{"formula": "a-InGaZnO (In:Ga:Zn = 4:1:1)", "case": "102 O atoms, pristine structure from quench run 5", "xc": "LAK on r²SCAN geometries", "remark": "such values missed their lab check; a learned potential made the glass", "mean absolute ¹⁷O quadrupolar coupling constant C_Q over all sites [MHz]": 2.94, "magnitude of the ¹⁷O quadrupole coupling constant C_Q averaged over the 37 atoms with 3 metal nearest neighbors [MHz]": 4.20, "magnitude of the ¹⁷O quadrupole coupling constant C_Q averaged over the 61 atoms with 4 metal nearest neighbors [MHz]": 2.26, "magnitude of the ¹⁷O quadrupole coupling constant C_Q averaged over the 4 atoms with 5 metal nearest neighbors [MHz]": 1.63}
{"formula": "indium gallium oxide (amorphous, 1 In per 1 Ga)", "case": "no defects", "xc": "DFT-r2SCAN", "remark": "such values missed their lab check; a learned potential made the glass", "¹⁷O C_Q magnitude averaged over sites and over 8 quenched models [MHz]": 4.19, "lowest per-sample mean magnitude of the ¹⁷O nuclear quadrupole coupling constant C_Q across 8 quenched samples [MHz]": 3.92, "mean absolute ¹⁷O quadrupolar coupling constant C_Q (maximum of 8 quenched samples) [MHz]": 4.43, "1σ variation of the mean ¹⁷O C_Q magnitude across 8 quenched samples [MHz]": 0.18, "average magnitude of the ⁷¹Ga quadrupole coupling constant C_Q, mean of 8 quenched samples [MHz]": 16.6, "mean size of the quadrupole coupling C_Q of ⁷¹Ga, lowest of 8 quenched samples [MHz]": 15.3}
{"formula": "amorphous In-Ga-Zn oxide (In:Ga:Zn = 1:4:1)", "case": "102 O atoms, defect-free, quenched sample 5", "xc": "LAK on r²SCAN geometries", "remark": "such values missed their lab check; a learned potential made the glass", "mean absolute ¹⁷O quadrupolar coupling constant C_Q over all sites [MHz]": 4.40, "magnitude of the ¹⁷O quadrupole coupling constant C_Q averaged over the 78 atoms with 3 metal nearest neighbors [MHz]": 4.87, "magnitude of the ¹⁷O quadrupole coupling constant C_Q averaged over the 24 atoms with 4 metal nearest neighbors [MHz]": 2.86}